DFT results

r2SCAN+rVV10 run on CdZnSe2 (space group Cm) finished: formation energy = -0.77 eV/atom
r2SCAN meta-GGA run on Ni3InN (space group Pm-3m), (110) surface, ending in half a plane of Ni over NiInN finished: isotropic part of the surface stress tensor (positive for tension) = 2.0 N/m
r2SCAN meta-GGA run on NbP0.25V0.75O5 (space group Pnma, no. 62), random mixed crystal finished: mean atomic volume = 15.6 Å³ per atom
r2SCAN meta-GGA run on Mn2CoSn3 (space group Cmmm, no. 65), (110) slab, MnSn termination above Sn finished: WF = 4.27 eV
r2SCAN meta-GGA run on Sr3GaAlSn2 (space group Imm2, no. 44), (101) slab, Ga termination above Al finished: WF = 3.72 eV
r2SCAN with HSE06 band edges run on AgBiF4 (space group P4/mmm, no. 123), sulfur substitutional on fluorine (SF), at the chemical potential limit most favorable to the defect finished: ΔHf (EF = E_VBM + Eg/2) = 3.23 eV
HSE06 hybrid DFT run on YSc5N6 (space group C2/m, no. 12), interstitial hydrogen (H_i) finished: (0/+) donor level above the valence band = 0.95 eV, donor ionization energy (0/+) = 0.00 eV
r2SCAN with HSE06 band edges run on Bi25GaO39 (space group P1, no. 1), tin substitutional on bismuth (SnBi), crystallographic site 1a located at 0.25, 0.07, 0.58 finished: (-/+) transition level above the valence band = 1.75 eV, (-/+) transition level below the conduction band = 1.67 eV
HSE06 on a learned potential's paths run on Sr3Co(CN)3 (space group P6_3/m, no. 176), strontium diffusion via vacancies, ion charge: 2, path: the easiest finished: migration energy = 1.31 eV
r2SCAN with HSE06 band edges run on cotunnite-type calcium fluoride, sodium substitutional on calcium (NaCa) (remark: further charges may be stable) finished: zero-phonon line for electron capture in charge state 0 = 7.49 eV, relaxation energy for electron capture in charge state 0 = 2.83 eV, mean phonon energy ħω for electron capture at q = 0 = 52 meV, Huang–Rhys factor S (lower bound, electron capture, q = 0) = 54.3, classical energy barrier to non-radiative electron capture by the defect in charge state 0 = 1.92 eV, free-to-bound emission peak (radiative electron capture, initial q = 0) = 4.66 eV
r2SCAN meta-GGA run on Mn7ZnN2 (space group P4/mmm), (001) surface, ending in Mn2N over 2 Mn and, on the other side, ending in MnZn over Mn2N finished: mean surface energy γ = 1.34 J/m^2, average tensile surface stress (τ11 + τ22)/2 = 1.5 N/m
HSE06 hybrid DFT run on Y2ScN3 (space group Immm, no. 71), (101) slab, YN termination above ScN, from the bulk band edges finished: E_vac − E_CBM = 2.58 eV
r2SCAN+U run on Al0.75V1.25O3 (space group C2/c, no. 15), random mixed crystal finished: formation energy = -2.81 eV/atom
r2SCAN meta-GGA run on orthorhombic beryllium silicon nitride (space group Pna2_1, no. 33), self-trapped hole (STH) finished: polaron stabilization energy = 0.15 eV, energy level above the valence band maximum = 1.31 eV, structural distortion energy ΔE_dist = 1.16 eV
r2SCAN meta-GGA run on ZnTe (space group F-43m), Al on Zn's site next to a vacancy of Te (remark: Al_Zn–v_Te can rearrange into a lower defect) finished: (+/3+) transition level above the valence band = 0.14 eV
HSE06 hybrid DFT run on orthorhombic FeGaO3 (space group Pna21), (100) surface, ending in O (out of 3 O) over 2 O (out of 3 O) and Fe2Ga2O3, from the bulk band edges finished: E_vac − E_VBM = 8.03 eV